DFT results

trigonal lithium zirconium nitride in P-3m1, No. 164 | r2SCANh | computed direct band gap 3.51 eV | crystallographic density Dx 4.40 g/cm³
Li6Nd3C in I4/mmm | r2SCAN+rVV10 | formation energy from the elements 0.00 eV atom⁻¹
orthorhombic Cl3 La1 Te2 Th1 in Cmcm, No. 63 | hybrid DFT (HSE06) | computed energy gap 1.22 eV
monoclinic tungsten tetrachloride in C2/m, No. 12 | HSEsol | formation energy from the elements -0.94 eV atom⁻¹ [measured: formation enthalpy -443 kJ/mol (298 K)]